Mg5PtV12O36 [P-1], (20-1) surface
functional: r2SCAN meta-GGA
remark: perhaps lowered by a distortion
surface energy per unit area: 0.91 J/m²

ZnAl [R-3m], (0001) surface, slab: large
functional: r2SCAN meta-GGA
r2SCAN-calculated chlorine adsorption energy ΔE_Cl: -1.26 eV

orthorhombic Li2FeO2 [Immm, No. 71]
functional: r2SCAN+U
magnetic moment: 0.00 Bohr magnetons per atom

L10 NiPt [P4/mmm, No. 123]
functional: r2SCAN meta-GGA
calculated VBM–CBM gap: 0.00 eV
experiment: Pt0.5Ni0.5 (alloy, disordered fcc, Fm-3m): band gap 0 eV (a metal, no gap)

tetragonal ScHf5Pd16Si7(301) slab [I4mm, No. 107]
functional: r2SCAN meta-GGA
surface energy per unit area: 1.80 J/m²

BaAgPoF [P4/nmm]
functional: r2SCAN+rVV10
magnetic moment: 0.00 Bohr magnetons per atom

hexagonal Ti2Nb3Ga3 [P63/mcm, No. 193]
functional: r2SCAN meta-GGA
density: 7.35 g cm⁻³
formation energy with respect to competing phases: 64 meV/atom
cohesive energy: 5.06 eV per atom
DOS at E_F: 0.77 per eV per atom

orthorhombic AlV2O6(OH) [Cmmm, No. 65]
functional: r2SCAN meta-GGA
density: 2.03 g cm⁻³
formation energy with respect to competing phases: 12 meV/atom
cohesive energy: 5.68 eV per atom

monoclinic TmLuO2(O2) [P21/m, No. 11]
functional: r2SCAN meta-GGA
ΔE_f: -3.25 eV per atom

tetragonal Sc4HfN5(110) slab [I4/mmm, No. 139]
functional: the study of adsorption in HSE06 (starting from r2SCAN's structures)
DFT-HSE06 adsorption energy of atomic oxygen: -0.27 eV

orthorhombic In6Al6SbAs11 [P2221, No. 17]
functional: r2SCAN+rVV10
magnetic moment: 0.00 Bohr magnetons per atom

KH2S3 [P1]
functional: r2SCAN+rVV10
stabilisation energy of the self-trapped hole relative to the delocalised hole: 0.70 eV
hole polaron level depth (ε_pol − E_VBM): 1.78 eV

cubic YbNi4In [F-43m, No. 216]
functional: r2SCAN meta-GGA
B_0: 143 GPa

orthorhombic YRhWO6 [Pna21, No. 33]
functional: r2SCAN meta-GGA
density: 7.42 g cm⁻³
formation energy with respect to competing phases: 4 meV/atom
cohesive energy: 6.27 eV per atom

orthorhombic SrPoO3(011) slab [Pna21, No. 33]
functional: r2SCAN meta-GGA
surface energy per unit area: 0.70 J/m²

monoclinic Zn2Be5O7 [C2, No. 5]
functional: HSE06 hybrid DFT
calculated VBM–CBM gap: 5.97 eV

SrLa3Al2Ir2O12 [R-3], (11-20) surface
functional: r2SCAN meta-GGA
surface energy per unit area: 1.52 J/m²

tetragonal ordered Ba0.5Sr0.5F2 [P4/mmm, No. 123]
functional: r2SCAN meta-GGA
density: 4.64 g cm⁻³
formation energy with respect to competing phases: 17 meV/atom
cohesive energy: 5.42 eV per atom

tetragonal gallium orthovanadate [I-4, No. 82]
functional: HSE06 hybrid DFT
n-type Fermi surface complexity factor N_v*K* from HSE06: 0.9
effective mass m* of electrons along the axis of smallest mass from the HSE06 hybrid functional: 1.66 m0
HSE06 conduction-band effective mass in the heavy-mass direction: 2.21 m0
smallest HSE06-calculated vertical energy difference between the electron band and the next band near the CB edge: 0.41 eV
assured electron complexity factor (HSE06): 0.9
assured electron density-of-states effective mass (HSE06): 1.89 m0

tetragonal NiAgAl(001) slab [P4mm, No. 99], slab: large
functional: RPBE
RPBE ΔE_ads(*O): 1.27 eV

tetragonal CaTh3C2 [I4/mmm, No. 139]
functional: r2SCAN meta-GGA
atomic volume: 24.6 Å³/atom

monoclinic Al2Te2S(130) slab [Cc, No. 9]
functional: r2SCAN+rVV10
surface energy per unit area: 0.56 J/m²

tetragonal Mn4ScN5 [I4/m, No. 87]
functional: r2SCAN meta-GGA
largest site-resolved magnetic moment: 3.34 μB
μ_0M_s: 0.00 T
modulus of the electron spin polarization P(E_F): 0.00 %
E(lowest non-FM order) − E(FM): -60 meV per magnetic atom

KLa6Hf10Se6S20 [C2/m], (001) surface
functional: r2SCAN meta-GGA
E_vac − E_F: 2.87 eV